## amorphous Zr0.62Hf0.38O2
r²SCAN+rVV10 results
remark: a learned potential made the glass
density: 6.997 g/cm³
Young's modulus: 141 GPa
mean coordination of the cations: 6.50
mean bond length: 2.120 Å
formation energy: -3.68 eV/atom